Calculated properties

formula, space group, system, theory, remark, strain energy E_s [meV atom⁻¹]
PoSe3, Im-3m, +2.25% biaxial strain in the (001) plane, GGA-PBEsol, doubtful, 10.69